DFT results

one-shot HSE06 on r²SCAN+rVV10 orbitals and geometries run on substrate-free Hf0.5Zr0.5O2 film 5 cation layers thick, cut parallel to the (101) plane of the tetragonal P42/nmc crystal, orientation given for a 3.6 Å × 3.6 Å × 5.2 Å cell, alternating hafnium and zirconium planes, 1×2 lateral cell, bare surfaces (remark: not checked against measurements; it may have no barrier to the lower form; only metastable) finished: surface energy (mean of both faces) = 1.14 J/m2, energy relative to the bulk monoclinic (P21/c) phase = 447.2 meV per cation